Calculated properties

Crystal	Symmetry	System	Method	Remark	Result
B2 NiAl(1 1 0) slab	-	12.3 Å film	GGA-PBE	-	electronic DOS in a window of about ±0.2 eV centered on the Fermi energy 0.490 states/eV per atom
NbRu<sub>2</sub>Al(1 1 0) slab	Fm-3m	6.6 Å film	GGA-PBE	-	electronic DOS in a window of about ±0.2 eV centered on the Fermi energy 0.803 states/eV per atom
Cu2Zn	Cmcm	(001) surface, 3.7 Å film	revPBE+D3(BJ)	doubtful	electronic DOS in a window of about ±0.2 eV centered on the Fermi energy 0.382 states/eV per atom
CoNiAl<sub>2</sub>	P4/mmm	-	GGA-PBEsol	-	electronic DOS in a window of about ±0.2 eV centered on the Fermi energy 0.505 states/eV per atom; Fermi velocity averaged over the Fermi surface 4.503 10⁵ m/s; degree of spin polarisation around E<sub>F</sub> 15.34 %; largest local magnetic moment (spin contribution) 0.460 Bohr magnetons
V<sub>2</sub>AlC MAX phase(11-20) slab	P6<sub>3</sub>/mmc	4.3 Å film	GGA-PBEsol	doubtful: the average over energy may be far from the value at the Fermi level itself, and can even change the other way	electronic DOS in a window of about ±0.2 eV centered on the Fermi energy 0.509 states/eV per atom
Ir	-	(111)-oriented slab, about 11 Å thick, with Rh for the outermost Ir	vdW-DF	-	electronic DOS in a window of about ±0.2 eV centered on the Fermi energy 1.381 states/eV per atom
TiCu	-	(11-20)-oriented slab, about 8 Å thick, with Al for the outermost Ti	GGA-PBE	-	electronic DOS in a window of about ±0.2 eV centered on the Fermi energy 0.940 states/eV per atom
NbSe2	P63/mmc	sheet, 5 layers	r2SCAN+rVV10	-	electronic DOS in a window of about ±0.2 eV centered on the Fermi energy 0.831 states/eV per atom
3R-CaSi2	R-3m	(11-20) surface, 9.5 Å film	vdW-DF	-	electronic DOS in a window of about ±0.2 eV centered on the Fermi energy 0.528 states/eV per atom
CsCl-type TiFe(1 1 0) slab	-	16.5 Å film	DFT-LDA	-	electronic DOS in a window of about ±0.2 eV centered on the Fermi energy 0.576 states/eV per atom
BiTaSe<sub>4</sub>	P2/m	2D form, 2 layers	DFT-LDA	doubtful	electronic DOS in a window of about ±0.2 eV centered on the Fermi energy 0.140 states/eV per atom
Ag(1 1 1) slab	-	11.7 Å film	WC	-	electronic DOS in a window of about ±0.2 eV centered on the Fermi energy 0.277 states/eV per atom
HfZr<sub>4</sub>N<sub>5</sub>(0 0 1) slab	I4/m	4.5 Å film	GGA-PBEsol	doubtful	electronic DOS in a window of about ±0.2 eV centered on the Fermi energy 0.526 states/eV per atom
TiGaSb	Fdd2	-	GGA-PBEsol	-	electronic DOS in a window of about ±0.2 eV centered on the Fermi energy 0.386 states/eV per atom
ScTaC2	R-3m	(11-20) surface, 7.9 Å film	GGA-PBE	-	electronic DOS in a window of about ±0.2 eV centered on the Fermi energy 0.345 states/eV per atom
BeSiCTe	R3m	2D form, 4 layers	DFT-LDA	-	electronic DOS in a window of about ±0.2 eV centered on the Fermi energy 0.199 states/eV per atom
AuCuSn2	-	(010) film, about 11 Å thick ({0001} on the underlying hexagonal axes), with Pb for the outermost Sn	GGA-PBEsol	-	electronic DOS in a window of about ±0.2 eV centered on the Fermi energy 0.543 states/eV per atom
Co<sub>2</sub>NiCu<sub>2</sub>	Immm	-	GGA-PBEsol	-	electronic DOS in a window of about ±0.2 eV centered on the Fermi energy 0.934 states/eV per atom; degree of spin polarisation around E<sub>F</sub> -61.20 %; largest local magnetic moment (spin contribution) 1.650 Bohr magnetons
orthorhombic NiGe	Pnma	(110) surface, 8.7 Å film	r2SCAN meta-GGA	-	electronic DOS in a window of about ±0.2 eV centered on the Fermi energy 0.382 states/eV per atom
Ru<sub>2</sub>GaBi(0 0 1) slab	P2<sub>1</sub>	10.1 Å film	GGA-PBEsol	-	electronic DOS in a window of about ±0.2 eV centered on the Fermi energy 1.044 states/eV per atom
B20 RhGe(0 0 1) slab	-	7.3 Å film	GGA-PBEsol	-	electronic DOS in a window of about ±0.2 eV centered on the Fermi energy 0.603 states/eV per atom
MnZnS2	-	(110) film, about 7 Å thick ({100} on the underlying cubic axes)	GGA-PBE	-	electronic DOS in a window of about ±0.2 eV centered on the Fermi energy 0.249 states/eV per atom; degree of spin polarisation around E<sub>F</sub> 16.05 %; largest local magnetic moment (spin contribution) 4.479 Bohr magnetons
NbW(0 1 0) slab	Cmmm	6.7 Å film	GGA-PBE	-	electronic DOS in a window of about ±0.2 eV centered on the Fermi energy 0.976 states/eV per atom
TaNbAsP	Imm2	-	PW91	-	electronic DOS in a window of about ±0.2 eV centered on the Fermi energy 0.151 states/eV per atom; Fermi velocity averaged over the Fermi surface 3.308 10⁵ m/s
VPdNi	Imm2	(110) surface, 4.3 Å film	GGA-PBEsol	-	electronic DOS in a window of about ±0.2 eV centered on the Fermi energy 0.981 states/eV per atom
CsCl-type LiPb(1 1 0) slab	-	17.6 Å film	r2SCAN meta-GGA	doubtful	electronic DOS in a window of about ±0.2 eV centered on the Fermi energy 0.288 states/eV per atom
Sb<sub>3</sub>GaSe<sub>2</sub>Te<sub>4</sub>	Cm	-	GGA-PBEsol	doubtful	electronic DOS in a window of about ±0.2 eV centered on the Fermi energy 0.109 states/eV per atom
LuLaTe<sub>6</sub>	Amm2	2D form, 2 layers	PBE+D3(BJ)	doubtful	electronic DOS in a window of about ±0.2 eV centered on the Fermi energy 0.255 states/eV per atom
CuFeI<sub>4</sub>	P2/m	2D form, 1 layer	rev-vdW-DF2	-	electronic DOS in a window of about ±0.2 eV centered on the Fermi energy 1.028 states/eV per atom; degree of spin polarisation around E<sub>F</sub> -43.70 %; largest local magnetic moment (spin contribution) 3.410 Bohr magnetons
CrCoCu(1 0 0) slab	Imm2	6.2 Å film	GGA-PBEsol	doubtful	electronic DOS in a window of about ±0.2 eV centered on the Fermi energy 1.149 states/eV per atom
B1 HfC	-	-	WC	-	electronic DOS in a window of about ±0.2 eV centered on the Fermi energy 0.142 states/eV per atom
AuGa<sub>2</sub>	-	(111)-oriented slab, about 7 Å thick, with Al for the outermost Ga	PBEsol+SOC	-	electronic DOS in a window of about ±0.2 eV centered on the Fermi energy 0.416 states/eV per atom